MnCoRhGe in #216 by PBEsol → mean spin polarisation of a current that phonons alone scatter 94 %, largest spin polarisation along any direction of a current that phonons alone scatter 94 %, size of the mean spin polarisation of a current that phonons alone scatter 94 %